Calculated properties

[HSE06] kutnahorite (CaMnC2O6), (0001) surface, terminated by a half-occupied layer of Mn over CO3, from the bulk band edges: CBM depth below vacuum = 0.41 eV
[r2SCAN] Sr2GdRuO6 (space group P21/c), (010) surface, ending in O over O and Sr, from the bulk band edges: CBM depth below vacuum = 4.35 eV
[r2SCAN+U] BaFe2P4O14 (space group No. 2), (100) surface, terminated by O over a half-occupied layer of Ba and P, from the bulk band edges: CBM depth below vacuum = 5.02 eV
[HSE06] Ba2ZrTiO6 (space group Fm-3m), (100) surface, ending in Ba2O2 over ZrTiO4, from the bulk band edges: CBM depth below vacuum = 0.31 eV
[HSE06] BiInO4 (space group P2/c), (110) surface, ending in 2 O over BiIn, from the bulk band edges: CBM depth below vacuum = 7.35 eV
[HSE06] ZnMg3O4 (space group No. 215), (211) surface, terminated by a half-occupied layer of Mg2O2 over MgZnO2, from the bulk band edges: CBM depth below vacuum = 2.49 eV
[r2SCAN+rVV10] C12H24MgO2 (space group No. 2), (010) surface, terminated by H (out of H2C) over H (out of 4 H), H, a half-occupied layer of C, a half-occupied layer of C, 3 H (out of 4 H), H, HC (out of H2C) and H2C, from the bulk band edges: CBM depth below vacuum = -0.25 eV
[r2SCAN] Dy3GaS6 (space group Cmc21), (110) surface, ending in S over Dy, S and S, from the bulk band edges (remark: 4f levels left out): CBM depth below vacuum = 3.60 eV
[HSE06] CaSr2O3 (space group No. 164), (10-12) surface, terminated by CaSr2O3 over CaSr2O3, from the bulk band edges: CBM depth below vacuum = -0.18 eV
[HSE06] Ba3P14 (space group P21/c), (010) surface, ending in half a plane of Ba over P, from the bulk band edges: CBM depth below vacuum = 1.91 eV
[r2SCAN] scheelite-type lithium scandium tetrafluoride, (101) surface, terminated by F over Li, from the bulk band edges: CBM depth below vacuum = 2.66 eV
[r2SCAN] CdHgMg2S4 (space group No. 121), (001) surface, terminated by a half-occupied layer of HgCd over 2 S, from the bulk band edges: CBM depth below vacuum = 4.45 eV
[HSE06] C10H8N14Zn (space group No. 2), (1-10) surface, terminated by N over a half-occupied layer of H, N (out of CN), CH (out of ZnC2H2N3), N, 2 C (out of C2N), N, N (out of C2N), C, H, ZnCHN3 (out of ZnC2H2N3), H, N, C (out of CN), a half-occupied layer of H, HN4, C, C and CH, from the bulk band edges: CBM depth below vacuum = 2.35 eV
[r2SCAN] Ag2SiS3 (space group No. 9), (010) surface, terminated by S over SiS, from the bulk band edges: CBM depth below vacuum = 3.94 eV
[r2SCAN+U] MgFe2O4 (space group Cmcm), (001) surface, ending in MgO over O, from the bulk band edges: CBM depth below vacuum = 4.64 eV
[HSE06] TiMnSb2O8 (space group No. 65), (130) surface, terminated by a half-occupied layer of Sb over 2 O, from the bulk band edges: CBM depth below vacuum = 4.17 eV
[HSE06] C4H5CdN2O4P (space group No. 14), (100) surface, terminated by H (out of CHN) over CN (out of CHN) and C2H2, from the bulk band edges: CBM depth below vacuum = 2.71 eV
[HSE06] Nb6Mg3O11 (space group No. 164), (01-11) surface, terminated by Mg over Nb, from the bulk band edges: CBM depth below vacuum = 1.54 eV
[r2SCAN+rVV10] ZnCd3Se4 (space group No. 215), (110) surface, terminated by CdZnSe2 over Se, from the bulk band edges: CBM depth below vacuum = 4.86 eV
[HSE06] Nb2SrKO6F (space group No. 71), (001) surface, terminated by K over 2 O, from the bulk band edges: CBM depth below vacuum = 2.04 eV
[HSE06] C28H28Cu2I2N6S2 (space group P-1), (01-1) surface, ending in 2 H (out of C2H2) over 2 C (out of C2H2) and C2H2, from the bulk band edges: CBM depth below vacuum = 2.57 eV
[HSE06] CuRbO (space group No. 139), (101) surface, terminated by a half-occupied layer of Rb over O, from the bulk band edges: CBM depth below vacuum = 0.03 eV
[HSE06] RuLuCa2O6 (space group No. 14), (10-1) surface, terminated by O over O, O and Ca, from the bulk band edges: CBM depth below vacuum = 3.85 eV
[r2SCAN] half-Heusler YNiBi (space group F-43m), (110) surface, ending in YNiBi over YNiBi, from the bulk band edges: CBM depth below vacuum = 3.30 eV
[r2SCAN] grossite calcium dialuminate, (100) surface, terminated by O over Al, from the bulk band edges: CBM depth below vacuum = 2.08 eV
[HSE06] BaAg2CuV2O8 (space group P-1), (001) surface, ending in half a plane of Cu over O, O, Ag, O, V, O and Ba, from the bulk band edges: CBM depth below vacuum = 3.57 eV
[r2SCAN] Nb2Ba5O10 (space group No. 36), (110) surface, terminated by a half-occupied layer of Ba4O2 over O, from the bulk band edges: CBM depth below vacuum = 0.39 eV
[HSE06] C40H26K2O8 (space group No. 15), (100) surface, terminated by a half-occupied layer of KH over O, from the bulk band edges: CBM depth below vacuum = 1.38 eV
[r2SCAN+U] CoMn(PO4)2 (space group P21/m), (10-1) surface, ending in 2 O over O, from the bulk band edges: CBM depth below vacuum = 6.99 eV
[HSE06] TiCaF5 (space group No. 15), (110) surface, terminated by F over F and F, from the bulk band edges: CBM depth below vacuum = 4.45 eV
[r2SCAN+rVV10] AgInSeS (space group I212121), (011) surface, ending in S over In, from the bulk band edges: CBM depth below vacuum = 5.27 eV
[HSE06] C12H8N2O6U (space group No. 9), (010) surface, terminated by a half-occupied layer of O over H (out of C2OH), a half-occupied layer of C, H, C2O (out of C2OH), a half-occupied layer of O and C, from the bulk band edges: CBM depth below vacuum = 4.06 eV